First-principles data

PBE+D3(BJ) gives zinc silicon nitride (ZnSiN2) [R3m] an electron band mass of 0.22 m₀. DFT-LDA predicts that MoS2Te2Ti [P-6m2] (under biaxial strain of +1.5% in the (0001) plane, other dimensions fixed) has a density of electronic states g(E) within roughly 0.2 eV on either side of the Fermi level of 0.681 states/eV per atom, an energy difference ΔE with respect to the unstrained lattice of 3.839 meV atom⁻¹ and a mean in-plane stress σ_∥ (positive = tensile) of 1.876 GPa.